According to ωB97M-V//r2SCAN+rVV10, the etch step (*O)2SiF2 + CF3(g) → (*O)SiF2(CF3) + *O• (CF3• breaking the Si-O back bond, from the Si side) on α-quartz SiO2 (0001), 9.7 F/nm² (1.44 nm² cell) (remark: r2SCAN+rVV10 missed its lab check on barriers; semilocal DFT tends to lower or remove radicals' barriers) has an activation barrier (from the adsorbed state) of 2.82 eV, a transition-state energy (relative to the separated reactants) of 2.66 eV, a reverse barrier of 0.25 eV and an overall barrier (largest rise from any state to a later one) of 2.82 eV.
According to HSE06 hybrid DFT, an aluminum atom occupying a hafnium lattice site adjacent to a tantalum atom occupying a hafnium lattice site in monoclinic HfO2 (charge +1, spin 1/2, about C1 symmetry, nucleus: Hf with 7 O at 2.03 to 2.28 Å, 2.28 Å from the atom with the most spin) (remark: a lower, rearranged state exists) has a net spin on the atom (in its Voronoi cell) of -0.011 electrons, a net p spin on the atom (in its PAW sphere) of -0.001 electrons and a net d spin on the atom (in its PAW sphere) of -0.010 electrons.